Simulation summary

hexagonal BN(0001)/cubic InP(110) interface by r²SCAN+rVV10 => separation work 0.256 J m-2, smallest cross-interface atomic separation 3.35 angstrom, interfacial dipole -0.301 eV
cubic Fe(111)/cubic BeS(111)A interface, lattice match 3 by r²SCAN+rVV10 (remark: this method failed a lab check: work of separation) => separation work 1.95 J m-2
cubic LiCl(100)/pyroxene-type BiGaO3(100) interface by r²SCAN+rVV10 => separation work 0.540 J m-2, smallest cross-interface atomic separation 1.94 angstrom, interfacial dipole 0.835 eV
fcc Ag(111)/rhombohedral YOF(0001) interface by r²SCAN+rVV10 (remark: this method failed a lab check: work of separation) => separation work 0.446 J m-2
TiO2(110) [P42/mnm]/monoclinic Ta2O5(110) interface by r²SCAN+rVV10 => separation work 0.827 J m-2, smallest cross-interface atomic separation 1.76 angstrom, interfacial dipole -0.141 eV
cubic PbS(100)/trigonal La2O2S(0001) interface, lattice match 2 by r²SCAN+rVV10 => separation work 0.518 J m-2, smallest cross-interface atomic separation 2.62 angstrom, interfacial dipole 0.288 eV
fcc Au(111)/cubic MgPd(111) interface by r²SCAN+rVV10 => separation work 2.57 J m-2, smallest cross-interface atomic separation 2.64 angstrom, work function difference (film minus the substrate) 0.811 eV
Fm-3m PbF2(111) on P63/mmc BN(0001) by r²SCAN+rVV10 => separation work 0.348 J m-2, smallest cross-interface atomic separation 2.87 angstrom, interfacial dipole 0.0959 eV
CsCl-type PrCd(110)/fluorite CaF2(110) interface by r²SCAN+rVV10 (remark: this method failed a lab check: work of separation) => separation work 1.22 J m-2
cubic CeO2(110)/tetragonal BaSrTi2O6(100) [perovskite (110)] interface by r²SCAN+rVV10 => separation work 1.21 J m-2, smallest cross-interface atomic separation 2.29 angstrom, interfacial dipole -0.741 eV
orthorhombic Ca3SiO(001)/cubic PbTe(110) interface by r²SCAN+rVV10 => separation work 1.30 J m-2, smallest cross-interface atomic separation 2.89 angstrom, interfacial dipole -1.74 eV
TiN(001) on ZrSiO4(101) (zircon structure) by r²SCAN+rVV10 (remark: this method failed a lab check: a work of adhesion's change between two substrates) => ideal work of separation (W_sep) 1.24 J m-2, adhesion energy Wad (capped at twice the metal's surface energy) 1.24 J m-2, Young contact angle θY 108 deg